Compound  Symmetry  Case  Method  Magnetic moment [μB/atom]
PrAuAl intermetallic  Pnma, No. 62  -  PBEsol  0.77
MgZr₃Co₂ intermetallic  P4/mmm, No. 123  (110) surface, 8.6 Å slab  PBEsol  0.00